{"compound": "trigonal Ta2N", "space_group": "P-31m", "system": "Ti impurity, element-rich limits at μi = μi(pure element) or where a vacancy formation energy reaches zero, other compounds neglected", "method": "RPBE on r²SCAN geometries", "remark": "not checked against measurements; a lower, disordered structure isn't counted; this route is in doubt", "equilibrium interstitial diffusion activation energy Q in the Ta-rich limit, measured from its lowest-energy site [eV]": 8.59, "equilibrium interstitial diffusion activation energy Q in the N-rich limit, measured from its lowest-energy site [eV]": 9.76}
{"compound": "orthorhombic TiSi2", "space_group": "Fddd", "system": "Ag impurity, element-rich limits at μi = μi(pure element) or where a vacancy formation energy reaches zero, other compounds neglected", "method": "RPBE on r²SCAN geometries", "remark": "not checked against measurements", "equilibrium interstitial diffusion activation energy Q in the Ti-rich limit, measured from its lowest-energy site [eV]": 3.15, "equilibrium interstitial diffusion activation energy Q in the Si-rich limit, measured from its lowest-energy site [eV]": 2.77}
{"compound": "cubic TiC", "space_group": "Fm-3m", "system": "Si impurity, element-rich limits at μi = μi(pure element) or where a vacancy formation energy reaches zero, other compounds neglected", "method": "PBEsol on r²SCAN geometries", "remark": "not checked against measurements", "equilibrium interstitial diffusion activation energy Q in the Ti-rich limit, measured from its lowest-energy site [eV]": 5.41, "equilibrium interstitial diffusion activation energy Q in the C-rich limit, measured from its lowest-energy site [eV]": 5.59}
{"compound": "tetragonal Ti2N", "space_group": "P4_2/mnm", "system": "Ru impurity, element-rich limits at μi = μi(pure element) or where a vacancy formation energy reaches zero, other compounds neglected", "method": "PBEsol on r²SCAN geometries", "remark": "not checked against measurements; a lower, disordered structure isn't counted; this route is in doubt", "equilibrium interstitial diffusion activation energy Q in the Ti-rich limit, measured from its lowest-energy site [eV]": 2.70, "equilibrium interstitial diffusion activation energy Q in the N-rich limit, measured from its lowest-energy site [eV]": 4.91}
{"compound": "hexagonal NbN", "space_group": "P-6m2", "system": "Si impurity, element-rich limits at μi = μi(pure element) or where a vacancy formation energy reaches zero, other compounds neglected", "method": "optB86b-vdW on r²SCAN geometries", "remark": "not checked against measurements", "equilibrium interstitial diffusion activation energy Q in the Nb-rich limit, measured from its lowest-energy site [eV]": 6.98, "equilibrium interstitial diffusion activation energy Q in the N-rich limit, measured from its lowest-energy site [eV]": 8.63}
{"compound": "tetragonal Ta4N5", "space_group": "I4/m", "system": "Co impurity, element-rich limits at μi = μi(pure element) or where a vacancy formation energy reaches zero, other compounds neglected", "method": "PBEsol on r²SCAN geometries", "remark": "not checked against measurements; this route is in doubt", "equilibrium interstitial diffusion activation energy Q in the Ta-rich limit, measured from its lowest-energy site [eV]": 5.58, "equilibrium interstitial diffusion activation energy Q in the N-rich limit, measured from its lowest-energy site [eV]": 5.93}
{"compound": "cubic CoSi2", "space_group": "Fm-3m", "system": "Na impurity, element-rich limits at μi = μi(pure element) or where a vacancy formation energy reaches zero, other compounds neglected", "method": "optB86b-vdW on r²SCAN geometries", "remark": "not checked against measurements", "equilibrium interstitial diffusion activation energy Q in the Co-rich limit, measured from its lowest-energy site [eV]": 2.62, "equilibrium interstitial diffusion activation energy Q in the Si-rich limit, measured from its lowest-energy site [eV]": 2.29}
{"compound": "hexagonal WC", "space_group": "P-6m2", "system": "Mg impurity, element-rich limits at μi = μi(pure element) or where a vacancy formation energy reaches zero, other compounds neglected", "method": "PBEsol on r²SCAN geometries", "remark": "not checked against measurements", "equilibrium interstitial diffusion activation energy Q in the W-rich limit, measured from its lowest-energy site [eV]": 7.35, "equilibrium interstitial diffusion activation energy Q in the C-rich limit, measured from its lowest-energy site [eV]": 7.85}